When the (100) surface of Zr2S3 in Fddd is calculated with r²SCAN, the surface energy γ is 0.6 J/m^2. We ran r²SCAN on a (101̄1) slab of Chevrel-phase NaMo₆Se₈ and found that its surface energy γ is 0.3 J/m^2. We ran r²SCAN on the (100) surface of W11Al4 in P-1 and found that its surface energy γ is 3.1 J/m^2. We ran r²SCAN on a (001) slab of Ti₃CuO in Cmcm and found that its surface energy γ is 2.2 J/m^2. We ran r²SCAN on a (100) slab of quadruple perovskite LaCu₃Ru₄O₁₂ and found that its surface energy γ is 1.4 J/m^2. We ran r²SCAN on a (112̄1) slab of LaPt₄Zn₆ in P6̄m2 and found that its surface energy γ is 1.3 J/m^2. When the (231) surface of MnAu4 in I4/m is calculated with r²SCAN, the surface energy γ is 1.1 J/m^2. We ran r2SCAN+U on a (112̄0) slab of CaCoOTe in P6₃mc and found that its surface energy γ is 0.5 J/m^2. We ran r²SCAN on a (110) slab of SrPt₄Si₄ in I422 and found that its surface energy γ is 1.2 J/m^2. We ran r2SCAN+U on a (201̄) slab of Ag₂CuFeO₄ in C2/m and found that its surface energy γ is 0.7 J/m^2. We ran r²SCAN on a (112) slab of Er₃Rh₇P₄ in C2/m and found that its surface energy γ is 1.5 J/m^2. We ran r²SCAN on a (0001) slab of GdNi₂Al₃ in P6/mmm and found that its surface energy γ is 1.8 J/m^2. We ran r2SCAN+rVV10 on the (102) surface of HfTiO4 in P21212 and found that its surface energy γ is 1.4 J/m^2. We ran r²SCAN on the (301) surface of HfMoTc in Imma and found that its surface energy γ is 3.0 J/m^2. When a (001) slab of CaPd₃As₂ in C2/m is calculated with r²SCAN, the surface energy γ is 1.0 J/m^2. When a (101̄3) slab of La₃TeS₂ in P3̄m1 is calculated with GGA-PBEsol, the surface energy γ is 0.8 J/m^2.